HSE06 hybrid DFT predicts that Cd5Se3Te2 [R3m] has a formation energy of -0.68 eV/atom. RPA@r²SCAN gives CaMgSF$_{2}$ [P4mm, #99] a formation energy of -3.21 eV/atom. WC predicts that NaLiNi$_{2}$O$_{4}$ [P$\bar{1}$, #2] (remark: doubtful) has a formation energy of -1.38 eV/atom. optB86b-vdW predicts that HfNbTi$_{2}$C$_{4}$ [P2/m, #10] has a formation energy of -0.89 eV/atom.